Simulation summary

Sc4Ru2LiCu (space group P4/mmm), 1 + 1 superlattice
functional: optB86b-vdW
remark: doubtful: it includes the strain energy of another functional's geometry
formation enthalpy: -0.40 eV per atom

TaNbCo8Cu2 (space group P-4m2), 1 + 1 superlattice
functional: MACE-MPA-0 (machine-learned potential)
formation enthalpy: -0.06 eV per atom